r²SCAN predicts that C8 Hf6 Ru1 Sc4 (space group No. 10) has a crystallographic density Dx of 8.95 g cm⁻³, an energy above the lowest-energy combination of other phases of 76 meV/atom, a cohesion energy of 7.26 eV atom⁻¹ and a N(EF) of 0.23 per eV per atom.

r²SCAN predicts that Mn1 Ni1 O2 (space group No. 166) has a crystallographic density Dx of 6.18 g cm⁻³, an energy above the lowest-energy combination of other phases of 74 meV/atom and a cohesion energy of 4.93 eV atom⁻¹.

r²SCAN gives C14 Ge1 Sn1 Ta15 (space group No. 164) a crystallographic density Dx of 13.60 g cm⁻³, an energy above the lowest-energy combination of other phases of 32 meV/atom, a cohesion energy of 8.14 eV atom⁻¹ and a N(EF) of 0.31 per eV per atom.

r²SCAN predicts that C1 N1 Zr2 (space group No. 123) has a crystallographic density Dx of 6.89 g cm⁻³, an energy above the lowest-energy combination of other phases of 9 meV/atom, a cohesion energy of 7.47 eV atom⁻¹ and a N(EF) of 0.24 per eV per atom.

r²SCAN+rVV10 predicts that Ba3NiC6 (space group P63/m) has a crystallographic density Dx of 3.97 g cm⁻³, an energy above the lowest-energy combination of other phases of 65 meV/atom and a cohesion energy of 5.91 eV atom⁻¹.

r²SCAN gives Er1 Ga1 (space group No. 63) a crystallographic density Dx of 8.60 g cm⁻³, an energy above the lowest-energy combination of other phases of -44 meV/atom and a N(EF) of 0.54 per eV per atom.

GGA-PBEsol predicts that Cs1 N36 Si18 Ta5 W4 (space group No. 174) has a crystallographic density Dx of 5.36 g cm⁻³, an energy above the lowest-energy combination of other phases of 17 meV/atom and a N(EF) of 0.15 per eV per atom.

r²SCAN predicts that Bi2 O5 S1 (space group No. 1) (no spin) has a crystallographic density Dx of 7.76 g cm⁻³ and a cohesion energy of 4.06 eV atom⁻¹.

r²SCAN gives rubidium hydroxide (RbOH) (space group No. 36) a crystallographic density Dx of 3.61 g cm⁻³, an energy above the lowest-energy combination of other phases of -194 meV/atom and a cohesion energy of 3.38 eV atom⁻¹. In the lab, RbOH (P21/m) shows a density of 3.203 g/cm³ (284 K).

r²SCAN+rVV10 predicts that ruthenium monosilicide (RuSi) (space group No. 129) has a crystallographic density Dx of 8.21 g cm⁻³, an energy above the lowest-energy combination of other phases of 179 meV/atom, a cohesion energy of 6.24 eV atom⁻¹ and a N(EF) of 0.45 per eV per atom. In the lab, RuSi (cubic, T^4, P213) shows a density of 8.3 g/cm³.

r²SCAN gives Hf2 N1 Sc1 (space group No. 20) a crystallographic density Dx of 9.83 g cm⁻³, an energy above the lowest-energy combination of other phases of 108 meV/atom, a cohesion energy of 6.38 eV atom⁻¹ and a N(EF) of 0.70 per eV per atom.

r²SCAN+rVV10 predicts that Ge1 Mg19 S14 Se6 (space group No. 87) has a crystallographic density Dx of 3.28 g cm⁻³, an energy above the lowest-energy combination of other phases of 26 meV/atom and a cohesion energy of 3.99 eV atom⁻¹.

r²SCAN+U predicts that Ca2Co3O8 (space group R-3m) has a crystallographic density Dx of 4.40 g cm⁻³ and an energy above the lowest-energy combination of other phases of 61 meV/atom.

r²SCAN predicts that Ca3 Er1 Li1 O5 (space group No. 5) has a crystallographic density Dx of 4.76 g cm⁻³ and an energy above the lowest-energy combination of other phases of 40 meV/atom.

r²SCAN gives strontium zinc silicate (Sr2ZnSi2O7) (space group No. 113) a crystallographic density Dx of 4.10 g cm⁻³ and a cohesion energy of 5.88 eV atom⁻¹.

r²SCAN predicts that Y5Si3 (space group P63/mcm) has a crystallographic density Dx of 4.43 g cm⁻³, an energy above the lowest-energy combination of other phases of -54 meV/atom, a cohesion energy of 5.11 eV atom⁻¹ and a N(EF) of 0.51 per eV per atom. When it is measured, the density is 4.46 g/cm³ (Mn5Si3 type).

r²SCAN gives Hf1 N4 Si2 (space group No. 166) a crystallographic density Dx of 5.88 g cm⁻³ and a cohesion energy of 6.23 eV atom⁻¹.

r²SCAN predicts that B2 Hf2 O7 (space group No. 62) has a crystallographic density Dx of 7.64 g cm⁻³, an energy above the lowest-energy combination of other phases of 11 meV/atom and a cohesion energy of 7.33 eV atom⁻¹.

r²SCAN predicts that Cd2 Cu1 Mn1 S4 (space group No. 121) has a crystallographic density Dx of 4.45 g cm⁻³, an energy above the lowest-energy combination of other phases of 56 meV/atom, a cohesion energy of 3.34 eV atom⁻¹ and a N(EF) of 0.46 per eV per atom.

r²SCAN+D4 predicts that Al4Sb2Te3 (space group Imm2) has a crystallographic density Dx of 4.38 g cm⁻³ and an energy above the lowest-energy combination of other phases of 9 meV/atom.

r²SCAN+rVV10 gives H1 P1 Sr1 (space group No. 160) a crystallographic density Dx of 3.21 g cm⁻³ and a cohesion energy of 3.53 eV atom⁻¹.

r²SCAN predicts that Mo5P6 (space group P-6m2) has a crystallographic density Dx of 6.75 g cm⁻³, an energy above the lowest-energy combination of other phases of 10 meV/atom, a cohesion energy of 5.06 eV atom⁻¹ and a N(EF) of 0.29 per eV per atom.

r²SCAN gives Ba2 Ga2 O5 (space group No. 74) a crystallographic density Dx of 6.31 g cm⁻³, an energy above the lowest-energy combination of other phases of 100 meV/atom and a cohesion energy of 5.13 eV atom⁻¹.

r²SCAN gives As1 Pd48 Zn6 (space group No. 25) a crystallographic density Dx of 11.24 g cm⁻³, an energy above the lowest-energy combination of other phases of 46 meV/atom, a cohesion energy of 3.94 eV atom⁻¹ and a N(EF) of 1.02 per eV per atom.

r²SCAN gives Ca1 Os1 Si2 (space group No. 63) a crystallographic density Dx of 6.39 g cm⁻³, a cohesion energy of 5.34 eV atom⁻¹ and a N(EF) of 0.354 per eV per atom.

r²SCAN gives Al1 Ge1 La1 O6 Sr1 (space group No. 131) a crystallographic density Dx of 6.38 g cm⁻³, an energy above the lowest-energy combination of other phases of 20 meV/atom and a cohesion energy of 6.06 eV atom⁻¹.

r²SCAN predicts that CeIr3B (space group Cm) has a crystallographic density Dx of 15.73 g cm⁻³, an energy above the lowest-energy combination of other phases of 11 meV/atom, a cohesion energy of 7.03 eV atom⁻¹ and a N(EF) of 0.69 per eV per atom.

r²SCAN+rVV10 predicts that UB6O12 (space group R-3) has a crystallographic density Dx of 3.21 g cm⁻³, an energy above the lowest-energy combination of other phases of 98 meV/atom and a cohesion energy of 6.73 eV atom⁻¹.

r²SCAN predicts that Ba4 Ir2 O9 (space group No. 150) has a crystallographic density Dx of 7.15 g cm⁻³.

r²SCAN gives Sc7O3N4 (space group R3) a crystallographic density Dx of 4.44 g cm⁻³, an energy above the lowest-energy combination of other phases of 0 meV/atom, a cohesion energy of 6.69 eV atom⁻¹ and a N(EF) of 0.23 per eV per atom.

r²SCAN predicts that Al3 Cs1 Sb2 Zr11 (space group No. 123) has a crystallographic density Dx of 5.71 g cm⁻³, an energy above the lowest-energy combination of other phases of 143 meV/atom, a cohesion energy of 5.01 eV atom⁻¹ and a N(EF) of 0.74 per eV per atom.

r²SCAN gives Ag4 Sr12 Te15 (space group No. 12) a crystallographic density Dx of 5.11 g cm⁻³, an energy above the lowest-energy combination of other phases of 57 meV/atom, a cohesion energy of 3.71 eV atom⁻¹ and a N(EF) of 0.34 per eV per atom.